DFT results

r2SCAN gives O6 V2 Zn1 (space group Amm2) (+1% biaxial strain in the (001) plane) an energy relative to the unstrained cell of 1.535 meV/atom and a mean in-plane stress, positive in tension of 1.656 GPa.
r²SCAN+D3(BJ) gives Ba4 Hf3 O10 (space group I4/mmm) a formation energy of -3.61 eV per atom.